Calculated properties

crystal; space group; theory; result
KLiWF6; C2/c; r²SCAN+U; "occupation n_3p per K atom 6.0; centre of gravity of the occupied K 3p states with respect to the top of the valence band -12.28 eV; occupation n_5d per W atom 3.3; centre of gravity of the occupied W 5d states with respect to the top of the valence band -4.00 eV; occupation n_2p per F atom 5.6; centre of gravity of the occupied F 2p states with respect to the top of the valence band -4.95 eV"
C20H14ClNO4; P-1; r²SCAN+rVV10; "occupation n_2p per N atom 3.0; centre of gravity of the occupied N 2p states with respect to the top of the valence band -6.01 eV; occupation n_3p per Cl atom 5.1; centre of gravity of the occupied Cl 3p states with respect to the top of the valence band -3.55 eV"